crystal & space group & system & functional & electrical resistivity at 300 K [uOhm cm] \\
\hline
tetragonal NbRuSi & P4/nmm & lattice fixed to that of NbCoSi & r²SCAN & 25 \\